DFT (PBE) gives VMoCo2P4 (P-6m2) (+3% [0001] uniaxial strain, lateral dimensions fixed) a density of states N(E) averaged over approximately EF ± 0.2 eV of 0.486 states/eV per atom, a strain-induced change in total energy of 12.49 meV per atom and a uniaxial normal stress (compression negative) of 9.816 GPa.